Computed values

Q: What does DFT-r2SCAN give for Pt on Ta's site in amorphous Ta4N (mean over sites) (remark: a learned potential made the glass)?
A: The q_Bader(Pt) is -1.52 e, the Pt Bader volume is 22.0 Å³, the μ(Pt) is 0 Bohr magnetons and the minimum interatomic distance to Pt is 2.43 Å.

Q: What does DFT-r2SCAN give for Pt migration by the vacancy mechanism in W (Pm-3n) (on W's site, paired with a vacancy of W)?
A: The q_Bader(Pt) at the transition state is -1.26 e, the Pt magnetic moment at the saddle point is 0 Bohr magnetons, the relaxation volume at the saddle point is -6.1 Å³ and the closest Pt-W contact in the saddle-point configuration is 2.56 Å.